r²SCAN run on Na2HPO4 [Pmn21] (remark: without LO-TO splitting) finished: maximum zone-center phonon frequency (no LO-TO splitting) = 3045 cm-1